HCO adsorbed on Ru(10-15) precovered with 1.2 chd per nm², 1.69 nm² cell, chd: 1,3-cyclohexadiene
functional: optB88-vdW//rev-vdW-DF2
remark: the same calculation in rev-vdW-DF2 missed its lab check on clean surfaces; the clean surface's cell may differ in width
ΔΔE_ads vs. clean surface (positive = weaker binding): 0.30 eV